Computed values

clean (001) face of HfO2 in the monoclinic phase, surface Hf atom (bonded to 6 O; 0.8 Å below the adsorbate-free surface's top heavy atom) beside intact adsorbed AlMe2(OiPr), coverage 0.95 per nm²; r²SCAN ΔSCF on r²SCAN+rVV10 geometries (remark: its lab check passed, but had no case like this; the surface is metastable, as it has a lower form; at best metastable, as a reacted form is lower; a bond of the surface opens; less sure for a transition metal in a compound); Hf 4f7/2 binding energy shift relative to the substrate peak: -0.02 eV; initial-state contribution to the Hf 4f7/2 core-level shift relative to the substrate peak: -0.15 eV; screening component of the substrate-referenced hafnium 4f7/2 binding-energy shift: 0.13 eV